* (010) orthorhombic Na₂CsH₂F surface [Immm], 11.5 Å thick film: MS1 ionisation energy 4.15 eV
* rhombohedral DyRbO₂ [R3̄m]: DFT (PBEsol) magnetization M 1.25 μ_B/atom